Compound; Symmetry; Method; Distance from silicon to the closest atom in its first coordination shell [Å]; Longest Si–neighbour distance in the first coordination sphere [Å]
LuScSi₂O₇; C2, No. 5; PBEsol; 1.631; 1.643
Ir2CoNi5Si8; Pm; PBE; 2.262; 2.712
ordered Sn₀.₅Si₀.₅O₂; P2, No. 3; r2SCAN; 1.617; 1.645
HfCo₂PdSi₄; Pm, No. 6; PBE; 2.279; 2.991